First-principles data

ordered SnSe1.25S0.75 in No. 8, isolated sheet, 2 layers by HSE06@PBE (remark: doubtful) -> CBM depth below vacuum 5.20 eV
Al2BiO7Rb2Sb in No. 156 by LDA (remark: doubtful: it includes the strain energy of another functional's geometry) -> enthalpy of formation -2.27 eV atom⁻¹
tantalum digermanide(0001) slab in No. 180, 6.7 Å film by r²SCAN -> work function Φ 4.35 eV
CdCl2-type NiI2 in R-3m, sheet, 2 layers by PBEsol (remark: not the ground state) -> maximum spin magnetic moment on a single atom 1.254 Bohr magnetons
CSSiZn, slab model of the (11-20) surface, about 8 Å thick (on the ordered crystal's own axes), with Te for the outermost S by PBEsol -> mean distance to the closest neighbouring atom 1.998 Å, out-of-plane distance between the outermost atoms 8.660 Å, nearest-neighbor distance between a substituted site and the rest of the film 2.502 Å
zinc blende magnesium selenide(110) slab, 10.5 Å film by PBEsol -> E_vac − E_VBM 6.20 eV
Ti2GeSi3 in P2/c, (001) surface, 8.6 Å film by PBEsol -> work function Φ 3.92 eV
Al2GaInO6 in No. 8 by PBE -> mean atomic volume 11.3 Å3/atom
TiGeO4 in Cmmm, neutral Ge vacancy, 24-atom cell, from the pure elements by LDA (remark: doubtful: it includes the strain energy of another functional's geometry) -> ΔE_f 10.76 eV
Al2B3InN6 in No. 157 by PBEsol -> electron band mass 0.59 m0
Co3Fe2Ni3 in No. 47 by PBEsol -> magnetic moment 1.52 μB per atom
ordered Mg0.5Cd0.5I2, isolated sheet by PBE -> E_vac − E_VBM 6.37 eV
AuCu3-type ScIn3 in Pm-3m, (111) surface, 7.7 Å film by PBEsol -> work function Φ 4.08 eV
Pt2S4Se2Zr, isolated sheet by MS2 -> directional harmonic mean hole mass ⟨1/m_h*⟩⁻¹ 0.946 m0
AsLi2NbO6 in No. 146, substitutional W impurity at the Nb site, 1 in 4 by PBEsol -> unit-cell parameter a 5.064 Å, unit-cell edge length c 14.03 Å, average distance from the dopant site to its 6 nearest neighbors 1.951 Å, lattice volume change on a per-atom basis 0.964 %
In3NP2 in P3m1, Si substituting for N, 1 in 4 by r²SCAN -> theoretical occupied-unoccupied gap 0.000 eV